Simulation summary

GaN, vacancy–hydrogen complex (V_Ga–H_i), charge -1, spin 1/2, about C1 symmetry, nucleus: Ga with 4 N at 1.93 to 1.96 Å, 1.93 Å from the atom with the most spin by HSE06 (remark: the isotropic part lacks core polarization) => principal ⁶⁹Ga hyperfine value (smallest in size) -98.0 MHz, principal ⁶⁹Ga hyperfine value (middle in size) -101 MHz, principal ⁶⁹Ga hyperfine value (largest in size) -101 MHz
gaseous AlCl3(SMe2) by PBE0-D3(BJ) => dipole moment 6.22 D, HOMO energy -8.55 eV, calculated HOMO-LUMO gap 7.92 eV, zero-point energy 217.5 kJ/mol, standard entropy at 298 K 441 J/(mol K), harmonic wavenumber of the strongest infrared band 572 cm-1
XeF2 on the Si0.5Ge0.5(100) surface bearing OH on Si and H on Ge of every dimer in the alternate-side configuration, molecularly adsorbed at 0.82 per nm² by r2SCAN+rVV10 (remark: one random arrangement of the alloy; at best metastable, as a reacted form is lower in r2SCAN+rVV10) => shortest hydrogen bond (O-H···F, from the surface's H to the acceptor) 1.75 Å, largest change in Xe-F bond length on adsorption 0.039 Å
cubic AlNi in #221, freestanding NW (wire axis ∥ [110], D = 1.15 nm), 36 atoms per unit cell, composition Al18Ni18 by r²SCAN (remark: magnetic here, unlike the bulk, perhaps spuriously; functionals differ widely on its moments; its moments gain little, and may vanish with more k-points) => largest atomic magnetic moment 0.22 μB, lowest atomic magnetic moment (negative if opposed to the largest) 0.00 μB, net sum of the atomic magnetic moments (per 36-atom cell) 0.47 μB
amorphous WO3 with an OH density of 4.1 nm⁻², as a model of native W oxide, MoO2Br2 adsorbed, 1.46 nm² supercell by transition-state theory on HSE06-D3(BJ)//r2SCAN+rVV10 (remark: not checked against measurements; one patch of a glass that a learned potential made) => Arrhenius activation energy of molecular desorption (250 °C) 0.61 eV, log10 of the rate constant of molecular desorption in s⁻¹ (150 °C) 9.9, log10 of the rate constant of molecular desorption in s⁻¹ (250 °C) 11.3, log10 of the rate constant of molecular desorption in s⁻¹ (350 °C) 12.3, log10 of the rate constant of molecular desorption in s⁻¹ (450 °C) 12.9
2H-Se2W in #194, iodine-on-selenium substitution (I_Se) by r2SCAN+rVV10 with HSE06 band edges (remark: such peaks were too low in GaN; this method missed its lab check on levels) => emission peak if radiative (hole capture at charge 0) 1.16 eV
oxidative addition Ru(C6H6)(g) + CH3OH(g) → RuH(C6H6)(CH3O)(g) by transition-state theory with Eckart tunneling on PBE0-D3(BJ)//ωB97X-D3(BJ) (ωB97X-V for some structures) (remark: the same calculation in ωB97M-V missed its lab check on rates; needs a change of spin, so may be far slower; may be far slower at low pressure) => log10 of the rate constant in cm³ molecule⁻¹ s⁻¹ (100 °C, singlet path, high-pressure limit) -15.1, log10 of the rate constant in cm³ molecule⁻¹ s⁻¹ (200 °C, singlet path, high-pressure limit) -15.0, log10 of the rate constant in cm³ molecule⁻¹ s⁻¹ (300 °C, singlet path, high-pressure limit) -14.9, log10 of the rate constant in cm³ molecule⁻¹ s⁻¹ (400 °C, singlet path, high-pressure limit) -14.9
cubic AlRu in #221, fully relaxed (123)[-1-11] shear deformation by r²SCAN (remark: past the first instability in r2SCAN) => volume change (at 21% shear strain) 1.7 %, volume change (at 24.5% shear strain) 2.2 %, volume change (at 26.2% shear strain) 2.4 %, volume change (at 28% shear strain) 2.7 %
strontium-doped monoclinic HfO2 (P21/c) with a dopant cation fraction of 6.25%, compensating oxygen vacancies at a site fraction of 3.12% and the dopants filling neighboring cation planes one by one along the polar phase's c direction, Hf30Sr2O62 supercell, zero stress by r²SCAN (remark: not checked against measurements) => mean optical permittivity 4.44
tetragonal Si2W in #139, (101) cleavage, C11b phase, cleavage between adjacent Si layers, interlayer spacing 0.98 Å by r²SCAN => rigid separation energy (at a rigid opening of 1.05 Å) 3.412 J/m², rigid separation energy (at a rigid opening of 1.4 Å) 4.076 J/m², rigid separation energy (at a rigid opening of 1.9 Å) 4.450 J/m², rigid separation energy (at a rigid opening of 2.6 Å) 4.664 J/m², rigid separation energy (at a rigid opening of 3.6 Å) 4.789 J/m², rigid separation energy (rigidly separated, far apart) 4.846 J/m²
3C-CSi, manganese-on-silicon substitution (Mn_Si), most favourable atomic arrangement for each defect charge by DD-r2SCAN (remark: not checked against measurements) => transition level above valence band (0/-1) 1.79 eV, pressure coefficient of the transition level's height above the valence band (0/-1) 13 meV/GPa, pressure coefficient of the transition level's depth below the conduction band (0/-1) -15 meV/GPa
Si(100)-(2×1):H with one H per dimer atom, reaction Si-H* + PCl3 → Si-Cl* + PHCl2, 1.18 nm² supercell by rev-vdW-DF2//r2SCAN+rVV10 (remark: not checked against measurements) => reaction energy (from the separated reactants to the adsorbed products) -0.82 eV, reaction energy (from the separated reactants to the separated products) -0.53 eV, desorption energy of the gaseous product 0.29 eV